## clean Si(100)-p(2×2) with buckled dimers, surface Si atom (bonded to 3 Si, and to N of the adsorbate; 0.2 Å below the adsorbate-free surface's top heavy atom) beside reacted SiH3(NMe2) (split into SiH3 (on Si) and C2H6N (on Si)), at a coverage of 0.85/nm²
HSE06 ΔSCF on r2SCAN+rVV10 geometries results
remark: its lab check passed, but had no case like this; other products may be lower
Si 2p3/2 core-electron binding energy (CEBE) from the adsorbate-free substrate's vacuum level on a scale anchored to one measured line: 104.94 eV
Si 2p3/2 binding energy shift relative to the substrate peak: 0.64 eV

## dried a-SiO2 with strained, exposed Si atoms and 1.4 free OH groups per nm², Si atom (in C6H15O3Si; bonded to 3 O, and to O of the surface) of reacted Si(OEt)4 (split into C6H15O3Si (on O) and C2H5O (on Si)), at a coverage of 0.69/nm²
HSE06 ΔSCF on r2SCAN+rVV10 geometries results
remark: its lab check passed, but had no case like this; one small patch, and a learned potential made the glass; the surface is metastable, as it has a lower form; other products may be lower
Si 2p3/2 core-electron binding energy (CEBE) from the adsorbate-free substrate's vacuum level on a scale anchored to one measured line: 108.29 eV
Si 2p3/2 binding energy shift relative to the substrate peak: -0.56 eV

## β-Si3N4(0001) (6.0 NH2/nm², 6.0 NH/nm²), Si atom (in C2H7NSi; bonded to H and N, and to 2 N of the surface) of the adsorbed product of the step N-H* + N-SiH(NMe2)2* → (N)2SiH(NMe2)* + HNMe2 (earlier: SiH(NMe2)3 binds at N-H and loses NMe2 as HNMe2), at a coverage of 0.67/nm²
HSE06 ΔSCF on r2SCAN+rVV10 geometries results
remark: its lab check passed, but had no case like this; the product may have lower forms
Si 2p3/2 core-electron binding energy (CEBE) from the adsorbate-free substrate's vacuum level on a scale anchored to one measured line: 104.86 eV
Si 2p3/2 binding energy shift relative to the substrate peak: 0.18 eV

## clean NiSi(010) surface (indexed in Pnma with b as the shortest axis), surface Si atom (bonded to 4 Ni and Si, and to C of the adsorbate; 0.2 Å above the adsorbate-free surface's top heavy atom) beside reacted AlMe2Cl (split into CH3AlCl (on Ni and Si) and CH3 (on Si)), at a coverage of 0.89/nm²
r2SCAN ΔSCF on r2SCAN+rVV10 geometries results
remark: its lab check passed, but had no case like this; the thin slab distorts; the surface is metastable, as it has a lower form; other products may be lower
Si 2p3/2 binding energy (referenced to the Fermi level, calibrated to one measured line): 99.23 eV
Si 2p3/2 binding energy shift relative to the substrate peak: -0.33 eV
initial-state contribution to the substrate-referenced silicon 2p3/2 binding-energy shift: -0.44 eV
Si 2p3/2 final-state shift vs. the substrate line: 0.11 eV

## bare CoSi2(111) slab whose topmost trilayer is Si–Co–Si, surface Si atom (bonded to 3 Co and 2 Si, and to O of the adsorbate; level with the adsorbate-free surface's top heavy atom) beside reacted CF3COOH (split into OH (on Co and Si) and C2F3O (on Co and Si)), at a coverage of 0.91/nm²
RPBE ΔSCF on r2SCAN+rVV10 geometries results
remark: its lab check passed, but had no case like this; other products may be lower
Si 2p3/2 binding energy (referenced to the Fermi level, calibrated to one measured line): 99.86 eV
Si 2p3/2 binding energy shift relative to the substrate peak: 0.36 eV